[HSE06 + transition-state theory with a kT/h prefactor] O vacancy near the interface of SiO2 on the polar faces of 4H-SiC, 5.6 Å into the amorphous SiO2 from interface 2, the C face, (000-1), of 4H-SiC against SiO2, total charge 0, reaction: Si-Si + H2O → Si-OH + H-Si (remark: one path at one site in one model; an end point may not be fully relaxed; not checked against measurements): common logarithm of the forward rate coefficient in s⁻¹, with zero-point correction, at 125 °C = -9.2, common logarithm of the forward rate coefficient in s⁻¹, with zero-point correction, at 400 °C = 0.0, log10 of the reverse-reaction rate per second with zero-point vibrational energy correction, 125 °C = -24.9, log10 of the reverse-reaction rate per second with zero-point vibrational energy correction, 400 °C = -9.2
[HSE06 + transition-state theory with a kT/h prefactor] trivalent silicon defect bonded to three oxygen atoms near the SiO2/Si(001) interface in model 4, 3.3 Å into the amorphous SiO2 from interface 1, total charge 0, reaction: Si• + HF → Si-F + H (remark: one path at one site in one model; the released atom ends up bonded, not free; the reactants have a lower arrangement; not checked against measurements): common logarithm of the forward rate coefficient in s⁻¹, with zero-point correction, at 125 °C = 4.9, common logarithm of the forward rate coefficient in s⁻¹, with zero-point correction, at 400 °C = 8.4